Calculated properties

Within DFT (PBEsol), tetragonal BaFLaS2 (P4/nmm, tetragonal) ((100) biaxial strain, ε = +0.5%) is found to have a strain energy of 0.378 meV atom⁻¹ and a half-trace of the in-plane stress tensor (compression negative) of 0.480 GPa.

Within DFT (r2SCAN), hexagonal BaMgOPo (P6_3mc, hexagonal) ((0001) biaxial strain, ε = +1%) is found to have a strain energy of 1.505 meV atom⁻¹ and a half-trace of the in-plane stress tensor (compression negative) of 0.838 GPa.

Within DFT (PBEsol), rhombohedral InGaZnO4 (IGZO) (R3m, rhombohedral) ((10-10) biaxial strain, ε = -1%) is found to have a strain energy of 2.080 meV atom⁻¹ and a half-trace of the in-plane stress tensor (compression negative) of -2.405 GPa.

Within SCAN+rVV10, hexagonal GaSSeTl (P6_3mc, hexagonal) ((0001) biaxial strain, ε = +3.6%) is found to have a strain energy of 20.42 meV atom⁻¹ and a half-trace of the in-plane stress tensor (compression negative) of 3.110 GPa.

Within DFT (r2SCAN), monoclinic ordered PbSe0.5S0.25Te0.25 (Cm, monoclinic) (+1% strain applied along the [001] axis) is found to have a strain energy of 0.496 meV atom⁻¹ and a uniaxial tensile stress (negative in compression) of 0.527 GPa.

Within DFT (PBEsol), NaLi2AcP2 (P-3m1) (-1.5% biaxial strain in the (0001) plane) is found to have a strain energy of 3.549 meV atom⁻¹ and a half-trace of the in-plane stress tensor (compression negative) of -1.959 GPa.

Within rMS-RPBEl, trigonal HfN2Zn (P3m1, trigonal) (+1.5% strain applied along the [0001] axis) is found to have a strain energy of 2.690 meV atom⁻¹ and a uniaxial tensile stress (negative in compression) of 4.831 GPa.

cubic diamond (carbon) ((110) biaxial strain, ε = +2.4%) was studied in MS0, where its strain energy equals 24.55 meV atom⁻¹ and its half-trace of the in-plane stress tensor (compression negative) equals 28.55 GPa.

α-germanium telluride (+0.5% strain applied along the [1-100] axis) was studied in MACE-MPA-0 (machine-learned potential), where its strain energy equals 0.099 meV atom⁻¹ and its uniaxial tensile stress (negative in compression) equals 0.228 GPa.

Within r2SCAN+D4, orthorhombic lanthanum gallate (Pnma, orthorhombic) ((001) biaxial strain, ε = +1.5%) is found to have a strain energy of 4.631 meV atom⁻¹ and a half-trace of the in-plane stress tensor (compression negative) of 4.097 GPa.

Within MEAM (force field), hexagonal close-packed titanium (+0.5% strain applied along the [11-20] axis) is found to have a strain energy of 0.165 meV atom⁻¹ and a uniaxial tensile stress (negative in compression) of 0.596 GPa.

rhombohedral ordered Cd0.5Hg0.5S0.5Te0.5 (R3m, rhombohedral) ((10-10) biaxial strain, ε = -1.2%) was studied in MACE-MPA-0 (machine-learned potential), where its strain energy equals 1.746 meV atom⁻¹ and its half-trace of the in-plane stress tensor (compression negative) equals -0.734 GPa.

Within MACE-MPA-0+D3(BJ) (machine-learned potential), monoclinic ordered SrZr0.5Ti0.5O3 (C2/m, monoclinic) ((001)-plane biaxial strain: +1.6%, cell clamped out of plane) is found to have a strain energy of 7.575 meV atom⁻¹ and a half-trace of the in-plane stress tensor (compression negative) of 5.596 GPa.

tetragonal AlN (aluminum nitride) (P4_2/mnm, tetragonal) (-1.5% strain applied along the [110] axis) was studied in SCAN, where its strain energy equals 2.472 meV atom⁻¹ and its uniaxial tensile stress (negative in compression) equals -4.793 GPa.

tetragonal Li3NbO4 (lithium orthoniobate) (I4/mmm, tetragonal) ((110) biaxial strain, ε = -0.75%) was studied in PET-OMat-S+D3(BJ) (machine-learned potential), where its strain energy equals 0.751 meV atom⁻¹ and its half-trace of the in-plane stress tensor (compression negative) equals -1.799 GPa.

ringwoodite (magnesium orthosilicate) (+3% axial strain along [111] at fixed cross-section) was studied in PBEsol+D3(BJ), where its strain energy equals 9.033 meV atom⁻¹ and its uniaxial tensile stress (negative in compression) equals 10.16 GPa.

Within N12, monoclinic ordered CuGaS0.5Te1.5 (C2, monoclinic) ((001)-plane biaxial strain: +2%, cell clamped out of plane) is found to have a strain energy of 6.962 meV atom⁻¹ and a half-trace of the in-plane stress tensor (compression negative) of 2.403 GPa.

orthorhombic ordered Sn0.5Si0.5O2 (Cmmm, orthorhombic) (sheared by +3% between the [001] and [010] axes) was studied in PET-OMat-S (machine-learned potential), where its strain energy equals 2.077 meV atom⁻¹ and its shearing stress (τ) equals 2.168 GPa.

Within DFT-LDA, GaAlS2Se (Cm) (-2.4% uniaxial strain along [010]) is found to have a strain energy of 4.139 meV atom⁻¹ and a uniaxial tensile stress (negative in compression) of -2.479 GPa.

Within mBEEF, hexagonal N2NbY (P6_3/mmc, hexagonal) ((0001)-plane biaxial strain: +4.5%, cell clamped out of plane) is found to have a strain energy of 78.39 meV atom⁻¹ and a half-trace of the in-plane stress tensor (compression negative) of 21.55 GPa.

Ba4PbO5 (I4) (+2% biaxial strain in the (001) plane) was studied in SCAN+rVV10, where its strain energy equals 6.534 meV atom⁻¹ and its half-trace of the in-plane stress tensor (compression negative) equals 2.655 GPa.

BaSi2 (P4332) (+2.4% biaxial strain in the (001) plane, other dimensions held) was studied in PET-OMat-S (machine-learned potential), where its strain energy equals 9.802 meV atom⁻¹ and its half-trace of the in-plane stress tensor (compression negative) equals 2.359 GPa.

Within MS-B86bl, tetragonal MgO3Zn2 (I4/mmm, tetragonal) ((001) biaxial strain, ε = -0.8%) is found to have a strain energy of 0.522 meV atom⁻¹ and a half-trace of the in-plane stress tensor (compression negative) of -1.921 GPa.

Within r2SCAN-L, rutile germania (+2% strain applied along the [110] axis) is found to have a strain energy of 4.249 meV atom⁻¹ and a uniaxial tensile stress (negative in compression) of 7.780 GPa.